{"compound": "cubic W₁₅Mo₁₆Cr", "space_group": "F4̄3m, cubic", "system": "isolated Cr solute atom", "method": "r²SCAN", "dopant solution energy [eV]": 0.62, "dissolution energy per dopant atom at saturation [eV]": 0.62, "ΔV per solute atom [Å^3]": -4.0, "vacancy–solute binding energy Eb [eV]": 0.03}
{"compound": "1T-ZrTe₂", "space_group": "P3̄m1, trigonal", "method": "r2SCAN+rVV10", "exfoliation energy [meV/Å²]": 21.3, "exfoliation energy without dispersion correction [meV/Å²]": 5.5}